{"compound": "SiCl4 adsorbed on bare Co(0001)", "system": "coverage 1.19 per nm², intact", "method": "r2SCAN+rVV10", "remark": "at best metastable, as a reacted form is lower in r2SCAN+rVV10", "q_ads (Bader, net) [e]": -0.04, "work function change upon adsorption [eV]": -0.59, "adsorbate spin magnetic moment from Hirshfeld partitioning (absolute value) [Bohr magnetons]": 0.04}
{"compound": "SiFCH3* on Si-terminated Mo3Si(110)", "method": "rev-vdW-DF2", "total net Bader charge summed over the adsorbate atoms [e]": -0.02, "adsorption-induced work function change at a coverage of one adsorbate per 1.35 nm² [eV]": 0.01, "ω_max of the adsorbate (harmonic) [1/cm]": 3029}
{"compound": "atomic Cl on I-precovered Mo(110) (6.2 I/nm²)", "system": "surface cell area 1.12 nm²", "method": "rev-vdW-DF2", "total net Bader charge summed over the adsorbate atoms [e]": -0.60, "adsorption-induced work function change [eV]": 0.00, "ω_max of the adsorbate (harmonic) [1/cm]": 249}
{"compound": "EtOH adsorbed on θ-TaN(0001), with a full layer of NH in the places of the next N", "system": "adsorbed without dissociation, 1.12/nm²", "method": "r2SCAN+rVV10", "remark": "an idealized termination", "q_ads (Bader, net) [e]": -0.03, "work function change upon adsorption [eV]": 0.37}
{"compound": "octafluorocyclobutane adsorbed on Si(100)-(2×1), with one F on each dimer atom", "system": "coverage 0.85 per nm², intact", "method": "r2SCAN+rVV10", "q_ads (Bader, net) [e]": -0.01, "vacuum level shift upon adsorption [eV]": -0.02}
{"compound": "MoO2Cl2 adsorbed on amorphous InGaZnO4 with 6.9 OH per nm²", "system": "coverage 0.86 per nm², intact", "method": "r2SCAN+rVV10", "remark": "partly dissociated, with a bond stretched by over 18%; one small patch, and a learned potential made the glass; the surface is metastable, as it has a lower form; at best metastable, as a reacted form is lower in r2SCAN+rVV10; a bond of the surface opens", "q_ads (Bader, net) [e]": -0.35, "vacuum level shift upon adsorption [eV]": 0.33}
{"compound": "CF adsorbed on the Cu(111) surface", "method": "rev-vdW-DF2", "total net Bader charge summed over the adsorbate atoms [e]": -0.47, "adsorption-induced work function change at a coverage of one adsorbate per 0.9 nm² [eV]": 0.10, "ω_max of the adsorbate (harmonic) [1/cm]": 1130}
{"compound": "NiCp adsorbed on Al/Ni-terminated NiAl(110) precovered with 12.2 Al per nm²", "system": "1.64 nm² cell", "method": "rev-vdW-DF2", "total net Bader charge summed over the adsorbate atoms [e]": -2.58, "adsorption-induced work function change [eV]": -0.40, "ω_max of the adsorbate (harmonic) [1/cm]": 3122}